Calculated properties

Formula; Space group; Case; Method; Remark; Result
monoclinic ZrO₂; P2₁/c, monoclinic; vacancy–Al complex (VO–AlZr), charge +2, spin 1/2, on the O site with 3 Zr at a mean 2.09 Å, about C1 symmetry, nucleus: Zr with 7 O at 2.04 to 2.30 Å, 4.35 Å from the atom with the most spin; PBEsol on HSE06 geometries; -; "CQ(⁹¹Zr) -25.4 MHz; Voronoi spin population of the atom 0.006 electrons"
ordered Hf₀.₅Zr₀.₅O₂; Pc, monoclinic; Co replacing Hf (CoHf), polar orthorhombic phase, Hf and Zr in alternate (001) planes, charge 0, spin 5/2, about C1 symmetry, nucleus: Zr with 7 O at 2.05 to 2.29 Å, 3.65 Å from the atom with the most spin; DD-PBE0 on HSE06 geometries; "not checked against measurements; a lower, rearranged state exists"; CQ(⁹¹Zr) 20.9 MHz